First-principles data

crystal, system, functional, remark, log10(A/s⁻¹) at 900 °C (ZPE term included in A)
Si30C10O55H30 model of organosilicate glass (SiCOH) with a methyl-to-silicon ratio of 1:3, "reaction Si-O + CH3OH → Si-OCH3 + H-O of one molecule with one Si-O bond, representative scissile bond of 1.6 Å, attacked Si center 4-fold coordinated by O, departing O 2-fold by Si with a bond angle of 147°", transition-state theory on r2SCAN+rVV10, not checked against measurements; the glass is a bond-switching model; leaves out any barrier to the bond's final parting; no tunnelling or back reaction, 12.4